BeZn3Se4 [#215], ε_[001] = -1.5%, uniaxial; DFT-HSE06; calculated band gap Eg 2.9 eV
RbCdBiBr6 [#149], at the lattice parameters of CsCdBiBr6; DD-RSH-CAM; calculated band gap Eg 5.6 eV